Simulation summary

When a Ga atom (bonded to 5 O; 3.70 Å from the defect) at interstitial H (charge -1; as H on metal; nearest metals Zn at 1.7 Å, Ga at 1.7 Å, Zn at 2.5 Å, Ga at 2.9 Å and Ga at 3.1 Å) in amorphous Ga-Zn oxide (Ga:Zn = 5:1) is calculated with HSE06 on r2SCAN geometries (remark: such values missed their lab check; a learned potential made the glass; usually not the lowest form at this charge), the ⁷¹Ga QCC (C_Q) is 15.0 MHz.

We ran HSE06 on r2SCAN geometries on a Ga atom (bonded to 4 O; 2.43 Å from the defect) at interstitial H (charge -1; as a hydroxyl; nearest metals Ga at 2.4 Å, Ga at 2.5 Å, Ga at 2.7 Å, Ga at 2.8 Å and In at 3.2 Å) in amorphous oxide of In and Ga in the atomic ratio 1:2 (remark: such values missed their lab check; a learned potential made the glass; it may ionize in a larger cell; metals trap two of the electrons, and in HSE06 such forms are almost never as stable as charge +1) and found that its ⁷¹Ga QCC (C_Q) is 20.2 MHz.

When a Ga atom (bonded to 5 O; 3.96 Å from the defect) at an O vacancy holding one H (charge -1; as H on metal; the missing O was bonded to 2 In, 1 Ga and 1 Zn; nearest metals In at 1.7 Å, Zn at 2.2 Å, Ga at 2.3 Å, In at 3.1 Å and Ga at 3.4 Å) in amorphous oxide with a metal composition of In:Ga:Zn = 2:3:1 is calculated with HSE06 on r2SCAN geometries (remark: such values missed their lab check; a learned potential made the glass; it may ionize in a larger cell; metals trap two of the electrons, and in HSE06 such forms are almost never as stable as charge +1), the ⁷¹Ga QCC (C_Q) is -10.5 MHz.

We ran r2SCAN on a Ga atom (bonded to 4 O; 3.52 Å from the defect) at an O vacancy (charge 0; the missing O was bonded to 2 Ga and 2 Zn; nearest metals Zn at 1.6 Å, Zn at 1.6 Å, Ga at 1.9 Å, Ga at 2.5 Å and Ga at 3.5 Å) in amorphous Ga-Zn oxide (Ga:Zn = 2:1) (remark: such values missed their lab check; a learned potential made the glass; the sign means little, as η is near 1) and found that its ⁷¹Ga QCC (C_Q) is 11.7 MHz and its EFG tensor asymmetry is 0.94.

We ran r2SCAN on a Ga atom (bonded to 4 O; to 5 O without the defect; 3.40 Å from the defect) at an O vacancy (charge +2; the missing O was bonded to 1 In and 2 Ga; nearest metals In at 1.9 Å, Ga at 2.0 Å, Ga at 2.6 Å, Ga at 2.7 Å and In at 3.3 Å) in amorphous oxide of In and Ga in the atomic ratio 1:5 (remark: such values missed their lab check; a learned potential made the glass; includes a lasting rearrangement of the glass) and found that its ⁷¹Ga QCC (C_Q) is -19.2 MHz and its EFG tensor asymmetry is 0.67.

When a Ga atom (bonded to 4 O; 3.36 Å from the defect) at an O vacancy holding one H (charge +1; as H on metal; the missing O was bonded to 2 Ga and 1 Zn; nearest metals Ga at 1.8 Å, Ga at 1.8 Å, Zn at 2.6 Å, Zn at 3.2 Å and Ga at 3.4 Å) in amorphous oxide with a metal composition of In:Ga:Zn = 1:3:6 is calculated with HSE06 on r2SCAN geometries (remark: such values missed their lab check; a learned potential made the glass), the ⁷¹Ga QCC (C_Q) is 10.4 MHz.

We ran r2SCAN on a Ga atom (bonded to 4 O; 3.97 Å from the defect) at an O vacancy (charge 0; the missing O was bonded to 1 Ga and 2 Zn; nearest metals Ga at 1.4 Å, Zn at 1.5 Å, Zn at 1.8 Å, Ga at 3.3 Å and Ga at 3.4 Å) in amorphous oxide of Ga and Zn in the atomic ratio 1:1 (remark: such values missed their lab check; a learned potential made the glass; the sign means little, as η is near 1) and found that its ⁷¹Ga QCC (C_Q) is 13.1 MHz and its EFG tensor asymmetry is 0.94.

When a Ga atom (neighbours O at 1.87, 1.88 and 1.89 Å; H at 1.55 Å; nearest metal Zn at 2.80 Å; 1.55 Å from the defect) at an O vacancy holding one H (charge +1; as H on metal; the missing O was bonded to 1 In and 2 Ga; nearest metals Ga at 1.6 Å, Ga at 2.8 Å, In at 2.8 Å, In at 2.9 Å and Zn at 3.2 Å) in amorphous oxide with a metal composition of In:Ga:Zn = 1:2:1 is calculated with r2SCAN (remark: such values missed their lab check; a learned potential made the glass), the ⁷¹Ga QCC (C_Q) is -28.4 MHz and the EFG tensor asymmetry is 0.51.

We ran HSE06 on r2SCAN geometries on a Ga atom (bonded to 4 O; 3.79 Å from the defect) at an O vacancy holding one H (charge +1; as H on metal; the missing O was bonded to 3 In and 1 Ga; nearest metals Ga at 1.9 Å, In at 2.3 Å, In at 2.6 Å, In at 2.7 Å and Ga at 3.6 Å) in amorphous oxide of In and Ga in the atomic ratio 1:1 (remark: such values missed their lab check; a learned potential made the glass) and found that its ⁷¹Ga QCC (C_Q) is 18.5 MHz.

When a Ga atom (bonded to 4 O at 1.80 to 1.88 Å) in amorphous oxide with a metal composition of In:Ga:Zn = 1:4:1 (defect-free, quenched sample 5) is calculated with HSE06 on r2SCAN geometries (remark: such values missed their lab check; a learned potential made the glass), the ⁷¹Ga QCC (C_Q) is -17.6 MHz.

When a Ga atom (bonded to 4 O at 1.83 to 1.89 Å) in amorphous oxide with a metal composition of In:Ga:Zn = 3:2:1 (defect-free, quenched sample 6) is calculated with r2SCAN (remark: such values missed their lab check; a learned potential made the glass), the ⁷¹Ga QCC (C_Q) is -17.8 MHz and the EFG tensor asymmetry is 0.21.

When a Ga atom (bonded to 4 O; 2.88 Å from the defect) at interstitial H (charge +1; as a hydroxyl; nearest metals Ga at 2.3 Å, Ga at 2.4 Å, Ga at 2.4 Å, Ga at 2.5 Å and Ga at 2.9 Å) in a-Ga₂O₃ is calculated with HSE06 on r2SCAN geometries (remark: such values missed their lab check; a learned potential made the glass), the ⁷¹Ga QCC (C_Q) is 18.9 MHz.

When a Ga atom (bonded to 4 O; 3.35 Å from the defect) at an O vacancy (charge +2; the missing O was bonded to 2 Ga and 1 Zn; nearest metals Zn at 2.8 Å, Ga at 2.9 Å, Ga at 3.0 Å, Zn at 3.0 Å and Ga at 3.3 Å) in amorphous oxide of Ga and Zn in the atomic ratio 1:2 is calculated with LAK on r2SCAN geometries (remark: such values missed their lab check; a learned potential made the glass; includes a lasting rearrangement of the glass), the ⁷¹Ga QCC (C_Q) is 14.6 MHz.

When a Ga atom (bonded to 5 O at 1.84 to 2.25 Å) in amorphous oxide of In and Ga in the atomic ratio 3:1 (defect-free, quenched sample 8) is calculated with r2SCAN (remark: such values missed their lab check; a learned potential made the glass), the ⁷¹Ga QCC (C_Q) is -21.2 MHz and the EFG tensor asymmetry is 0.74.

We ran r2SCAN on a Ga atom (bonded to 4 O; 2.81 Å from the defect) at an O vacancy with one H 4.2 Å away (charge -1; as H on metal; the missing O was bonded to 2 In, 1 Ga and 1 Zn; the metals nearest to the vacant site are In at 1.6 Å, In at 2.0 Å, Zn at 2.2 Å, Ga at 3.3 Å and Ga at 3.4 Å) in a-InGaZnO₄ (remark: such values missed their lab check; a learned potential made the glass; metals trap two of the electrons, and in HSE06 such forms are almost never as stable as charge +1) and found that its ⁷¹Ga QCC (C_Q) is 24.5 MHz and its EFG tensor asymmetry is 0.57.

When a Ga atom (bonded to 4 O at 1.82 to 1.89 Å) (the higher in coupling of 2 such) in amorphous oxide with a metal composition of In:Ga:Zn = 1:3:2 (defect-free, quenched sample 8) is calculated with HSE06 on r2SCAN geometries (remark: such values missed their lab check; a learned potential made the glass), the ⁷¹Ga QCC (C_Q) is 15.3 MHz.

We ran HSE06 on r2SCAN geometries on a Ga atom (neighbours O at 1.81, 1.84 and 1.85 Å; H at 1.69 Å; nearest metal Zn at 2.87 Å; 1.69 Å from the defect) at an O vacancy with one H 3.4 Å away (charge -1; as H on metal; the missing O was bonded to 1 Ga and 3 Zn; the metals nearest to the vacant site are Zn at 1.5 Å, Ga at 1.6 Å, Zn at 2.8 Å, Zn at 3.3 Å and Zn at 3.4 Å) in amorphous In-Ga-Zn oxide (In:Ga:Zn = 1:1:2) (remark: such values missed their lab check; a learned potential made the glass; metals trap two of the electrons, and in HSE06 such forms are almost never as stable as charge +1; the sign means little, as η is near 1) and found that its ⁷¹Ga QCC (C_Q) is -17.1 MHz and its EFG tensor asymmetry is 0.93.

When a Ga atom (bonded to 4 O; 3.44 Å from the defect) at an O vacancy with one H 2.6 Å away (charge -1; as H on metal; the missing O was bonded to 2 In and 1 Ga; the metals nearest to the vacant site are In at 1.4 Å, In at 1.9 Å, Ga at 2.2 Å, In at 3.4 Å and In at 3.4 Å) in amorphous oxide of In and Ga in the atomic ratio 2:1 is calculated with HSE06 on r2SCAN geometries (remark: such values missed their lab check; a learned potential made the glass; metals trap two of the electrons, and in HSE06 such forms are almost never as stable as charge +1), the ⁷¹Ga QCC (C_Q) is -14.6 MHz.